Simulation summary

HSE06+D3(BJ) predicts that Sb4O2S2TeSe (Cm) (remark: doubtful: it includes the strain energy of another functional's geometry) has a mixing enthalpy with respect to C2/m Sb2OSSe and C2/m Sb2OSTe of 3.146 meV/atom.